formula & space group & functional & result \\
\hline
MgHg3S4 & P-43m & r2SCAN+rVV10 & EFG V$_{zz}$ (Hg) 3.94 ×10²¹ V/m²; electric field gradient asymmetry η at the mercury nucleus 0.00; modulus of the mercury nuclear quadrupole coupling e²Qq/h 36.8 MHz; highest zero-field quadrupole resonance frequency of the Hg nuclei 18.4 MHz \\
Sc4PtZn3 & Pmmm & r2SCAN & EFG V$_{zz}$ (Pt) 11.5 ×10²¹ V/m²; electric field gradient asymmetry η at the platinum nucleus 0.28 \\
Pt$_9$CoCr$_2$ & P4/mmm & r2SCAN & EFG V$_{zz}$ (Co) -1.27 ×10²¹ V/m²; modulus of the cobalt nuclear quadrupole coupling e²Qq/h 12.9 MHz; highest zero-field quadrupole resonance frequency of the Co nuclei 2.77 MHz \\
Pt$_4$RhMn$_3$ & Cmmm & r2SCAN & EFG V$_{zz}$ (Rh) -0.60 ×10²¹ V/m² \\
ZnPt$_3$Rh & Cmcm & r2SCAN & EFG V$_{zz}$ (Rh) -1.12 ×10²¹ V/m²; electric field gradient asymmetry η at the rhodium nucleus 0.59 \\
C$_{16}$H$_{14}$AuI$_3$N$_2$S$_4$ & P2$_1$/m & r2SCAN+rVV10 & EFG V$_{zz}$ (Au) -48.5 ×10²¹ V/m²; electric field gradient asymmetry η at the gold nucleus 0.46 \\
RuHg$_2$RbBr$_8$ & P-1 & r2SCAN+rVV10 & EFG V$_{zz}$ (Hg) -29.6 ×10²¹ V/m²; electric field gradient asymmetry η at the mercury nucleus 0.72 \\
Al$_2$ZnCuIr$_2$Zr$_3$ & Amm2 & r2SCAN & EFG V$_{zz}$ (Ir) 42.4 ×10²¹ V/m²; electric field gradient asymmetry η at the iridium nucleus 0.07; modulus of the iridium nuclear quadrupole coupling e²Qq/h 837 MHz; highest zero-field quadrupole resonance frequency of the Ir nuclei 419 MHz \\
Y2Ir5GeB2 & P4/mbm & r2SCAN & EFG V$_{zz}$ (B) -0.30 ×10²¹ V/m²; modulus of the boron nuclear quadrupole coupling e²Qq/h 0.293 MHz; highest zero-field quadrupole resonance frequency of the B nuclei 0.151 MHz \\
CuIrRhTi & Pmmm & r2SCAN & EFG V$_{zz}$ (Ir) -13.6 ×10²¹ V/m²; electric field gradient asymmetry η at the iridium nucleus 0.88; modulus of the iridium nuclear quadrupole coupling e²Qq/h 269 MHz; highest zero-field quadrupole resonance frequency of the Ir nuclei 151 MHz \\
AuAgRb$_4$Sb$_2$ & C2/m & r2SCAN+rVV10 & EFG V$_{zz}$ (Au) -48.1 ×10²¹ V/m²; electric field gradient asymmetry η at the gold nucleus 0.02; modulus of the gold nuclear quadrupole coupling e²Qq/h 636 MHz; highest zero-field quadrupole resonance frequency of the Au nuclei 318 MHz \\
AuYSb & P3m1 & r2SCAN+rVV10 & EFG V$_{zz}$ (Au) 11.1 ×10²¹ V/m²; electric field gradient asymmetry η at the gold nucleus 0.00; modulus of the gold nuclear quadrupole coupling e²Qq/h 146 MHz; highest zero-field quadrupole resonance frequency of the Au nuclei 73.2 MHz \\